Computed values

Crystal; Case; Method; Mean binding energy of the Li [eV]; Mean voltage for removing all the Li [V]; Swelling with the Li, against the emptied crystal [%]; Energy above rivals with all the Li removed [meV per atom]; Mean voltage of taking out all its Li [V]
olivine-type LiCoAsO₄; element: Li; r²SCAN+U; 4.52; 4.52; 4.9; 95; 4.52